AlCl2 adsorbed on Mo(321); r²SCAN+rVV10//rev-vdW-DF2 (remark: the same calculation in rev-vdW-DF2 missed its lab check; some starts fell apart, so it may be short-lived); formation energy (against Al(s), HCl(g) and H2(g)): -5.14 eV
cyclo[C(CH2CH3)CH2CH2CH2CH2] adsorbed on Si-terminated CoSi2(111); rev-vdW-DF2 (remark: this method missed its lab check); formation energy (against CH4(g) and H2(g)): 4.49 eV
CHCHCHCCHCHC adsorbed on Rh(211); RPBE//rev-vdW-DF2 (remark: the same calculation in rev-vdW-DF2 missed its lab check); formation energy (against CH4(g) and H2(g)): 8.76 eV
Al vacancy in the (111) surface of fcc Al, bigger slab supercell, 150 atomic sites, without reconstruction; DFT-PBEsol (remark: not checked against measurements); formation energy (against the bulk): 0.53 eV
SiIOC(CH3)(CHC(CH3)(O)) on the Co/Si-terminated CoSi(100) surface; optB88-vdW//rev-vdW-DF2 (remark: the same calculation in rev-vdW-DF2 missed its lab check; close to its periodic image, so may depend on the cell's size); formation energy (against CH4(g), H2O(g), SiH4(g), HI(g) and H2(g)): 1.28 eV
CCHCHCHCH ring adsorbed on W(110); RPBE//rev-vdW-DF2 (remark: the same calculation in rev-vdW-DF2 missed its lab check); formation energy (against CH4(g) and H2(g)): 5.69 eV
Al(CH3)/θ-CuAl2(001) (Al-terminated); RPBE//rev-vdW-DF2 (remark: the same calculation in rev-vdW-DF2 missed its lab check); formation energy (against Al(s), CH4(g) and H2(g)): 0.63 eV
hydrogen-occupied oxygen vacancy (one H) in a-In-Ga-Zn-O, metal atomic ratio In:Ga:Zn = 4:1:1, mean over 4 sites with 2 In + 1 Ga + 1 Zn around the site, Fermi level at the conduction band minimum, against ½O2 and ½H2; DFT-HSE06 (remark: a learned potential made the glass; not checked against measurements); formation energy (charge +1): 3.03 eV